Computed values

We ran GGA-PBEsol on RuCo (space group R-3m) and found that its density of states N(E) averaged over approximately E_F ± 0.4 eV is 1.377 states/eV per atom and its largest on-site spin moment is 1.025 μ_B. When anatase TiO2 is calculated with WC (remark: doubtful: it includes the strain energy of another functional's geometry), the formation energy is -3.1 eV per atom. In the lab, it shows a formation enthalpy of -224.6 kcal/mol, or -3.247 eV/atom (anatase, 298 K). When Hf3Si3N8 (space group Pm) is calculated with PW91 (remark: doubtful: it includes the strain energy of another functional's geometry), the formation energy is -1.3 eV per atom. We ran r²SCAN on Zn3InAlO6 (space group R3m) ((0001) plane strained biaxially by +1%) and found that its unit-cell parameter a is 3.285 Å, its lattice parameter c is 41.02 Å, its ρ_calc is 5.639 g/cm3, its mean nearest-neighbour distance is 1.952 Å, its shortest O nearest-neighbour distance is 1.865 Å and its maximum distance from O to its first-shell neighbors is 2.191 Å. When Co3Pd5Ni2 (space group P3m1) (-1.5% [11-20] uniaxial strain) is calculated with GGA-PBE, the average transverse strain is 0.472 %. When AlV (space group P-6m2) ((0001) plane strained biaxially by +1.5%) is calculated with GGA-PBEsol, the atomic volume is 14 A^3/atom. We ran GGA-PBE on RbZn4As3 (space group P4/mmm) ((001) plane strained biaxially by -1.5%) and found that its out-of-plane strain ε_⊥ for the (001) orientation is 1.223 %. We ran MACE-MPA-0 (machine-learned potential) on SnCSi2O8 (space group Cmmm) (remark: without LO-TO splitting) and found that its highest-frequency Γ mode without LO–TO splitting is 932 cm⁻¹.